- B₄NiY in I4/mmm, no. 139: DFT-r2SCAN formation energy -0.63 eV per atom
- Ti6TaZn5 in Immm: DFT-r2SCAN nearest neighbours (Ti–Zn) 2.68 Å, nearest neighbours (Ti–Ta) 2.74 Å